Calculated properties

compound  symmetry  functional  states at the Fermi level [per eV per atom]
miassite (Rh17S15)  -  r²SCAN  0.44
cubic Sr12Ga6Al  Im-3  r²SCAN  0.96